When the reaction Mo(N(CH3)2)(NH)* → Mo(N(CH3)2)N* + H* on Mo/N-terminated β-Mo2N(001) is calculated with rev-vdW-DF2 (remark: this method puts whole depositions too far uphill), the reaction energy (each species adsorbed separately) is 0.17 eV.
We ran PBE0-D3(BJ)//ωB97X-D3(BJ) on gaseous ReOF2⁺ (triplet, cation of: difluorooxorhenium) (remark: the singlet is spin-contaminated, so the true gap may differ much; a ground state's spin is unsure) and found that its electronic energy of the singlet relative to the triplet is 0.17 eV.
We ran PBEsol + Boltzmann transport with a constant relaxation time on In7Pt3 (#229) (after r2SCAN structural relaxation) (remark: the same calculation in r2SCAN missed its lab check on Hall coefficients for a constant mean free path; the mean Hall coefficient's sign depends on the scattering that is assumed) and found that its ordinary weak-field Hall coefficient at 295 K (negative if electron-like) is -0.657 ×10⁻¹⁰ m³/C.
We ran r2SCAN on an O atom (bonded to 2 In and 2 Zn; 2.50 Å from the defect) at interstitial H (charge -1; as H on metal; nearest metals Zn at 1.6 Å, Zn at 1.7 Å, In at 2.6 Å, In at 2.7 Å and In at 3.5 Å) in amorphous 3:1:1 indium-gallium-zinc oxide (remark: such values missed their lab check; a learned potential made the glass; usually not the lowest form at this charge; includes a lasting rearrangement of the glass) and found that its quadrupole coupling C_Q of ¹⁷O is 2.43 MHz and its field-gradient asymmetry η is 0.80.
When an O atom (bonded to 2 Si at 1.61 to 1.63 Å with an angle of 166°; 1.6 Å from the defect's centre; 0.4 Å into the amorphous SiO2 from the interface) at a Si dangling bond (backed by two Si and one O) (charge 0; spin moment 1 μB; 0.8 Å into the Si from the interface) in a stack of SiO2/Si(001) interface at a compressive biaxial strain of 1.5% is calculated with HSE06 ΔSCF (remark: atoms' shifts narrowly missed their lab check; one small model of the interface; the mean of any spin-split line), the core-level O 1s binding-energy shift (relative to the same atom without the defect) is -0.02 eV.
We ran HSE06 on an interstitial Ir atom (Ir_i) in silicon (Si) (charge 0, spin 1/2, about Cs symmetry, nucleus: Si with 4 Si at 2.36 to 2.37 Å, 5.95 Å from the atom with the most spin, mean of 2 alike) and found that its net spin on the atom (in its Voronoi cell) is 0.014 electrons, its net s spin on the atom (in its PAW sphere) is 0.001 electrons, its net p spin on the atom (in its PAW sphere) is 0.006 electrons and its net d spin on the atom (in its PAW sphere) is 0.001 electrons.
We ran r²SCAN with semicore states on an O atom (bonded to 3 Ga at 1.82 to 1.93 Å) in Ga2O3 in the amorphous phase (sample 4, generated by quenching, no defect introduced) (remark: such values missed their lab check; a learned potential made the glass) and found that its quadrupole coupling C_Q of ¹⁷O is 3.91 MHz.
When the reaction MoO2Cl2 → MoO2Cl* + Cl* at a full inhibitor layer of acetic acid (bound by AcOH → C2H3O2* + ½ H2; 6.7 per nm²), less one molecule per cell, on bare Cu(111) (1.48 nm² cell) is calculated with optB88-vdW//r²SCAN+rVV10 (remark: not checked against measurements; the inhibitors move aside, over an unknown barrier), the reaction energy (from the separated reactants to the adsorbed products) is -0.95 eV.